(101)-oriented α-cristobalite SiO2 with a single-silanol surface concentration of 4.9 × 10¹⁴ cm⁻², Si atom (in C4H11NSi; bonded to H and N, and to O of the surface) of the adsorbed product of the step O-SiH2(NEt2)* + H → O-SiH(NEt2)* + H2 (earlier: SiH2(NEt2)2 binds at O-H and loses NEt2 as HNEt2), surface coverage 0.61 nm⁻² / HSE06 ΔSCF on r2SCAN+rVV10 geometries (remark: not checked against measurements; the product may have lower forms) / core-level Si 2p3/2 binding-energy shift (relative to Si bonded to 2 H and 2 N in gaseous SiH2(NEt2)2) 1.00 eV